Simulation summary

[GGA-PBEsol] amorphous Ti72Al18C10, melt-quenched (remark: a learned potential made the glass): d_min(C–C) = 2.70 Å, d_min(C–Al) = 2.03 Å, d_min(C–Ti) = 1.97 Å, d_min(Al–Al) = 2.49 Å, d_min(Al–Ti) = 2.53 Å, d_min(Ti–Ti) = 2.34 Å